{"compound": "α-cristobalite SiO2(101) with 4.9 single silanols per nm²", "system": "band of the skeletal bend at CH bonded to two C and O (mixed with the skeletal bend at Hf bonded to five O; the lower in wavenumber of 2 such; one mode per cell) at the reacting site after the step O-H* + Hf(OiPr)4 → O-Hf(OiPr)3* + iPrOH, 1.6 nm² cell", "method": "DFT (PBEsol)", "remark": "not checked against measurements; another conformer than in r2SCAN+rVV10; the product may have lower forms", "IR intensity per cell with the field normal to the surface [km/mol]": 12}